First-principles data

r2SCAN meta-GGA gives the sodium molybdenum oxide NaMo4O6 (space group P4/mbm) a heat of formation of -1.88 eV/atom.

r²SCAN+U predicts that the cobalt iron aluminum oxide CoFe3Al2O8 (space group Imm2) has a volume of 10.2 Å³ per atom.